## amorphous HfO2 with a surface F density of 6.7 nm⁻², reaction Ru(tmm)(CO)3 → Ru(tmm)(CO)2* + CO (Ru(tmm)(CO)3 = tricarbonyl(trimethylenemethane)ruthenium) at a full inhibitor layer of aniline (bound by aniline → aniline*; 3.3 per nm²), less one molecule per cell,, 1.19 nm² surface unit cell
r2SCAN+rVV10 results
remark: one patch of a glass that a learned potential made; the slab has a lower form
Bader charge of the reacting F atom at the transition state: -0.77 e
Bader charge of the reacting Ru atom at the transition state: 0.88 e
Bader charge of the reacting C atom at the transition state: 1.15 e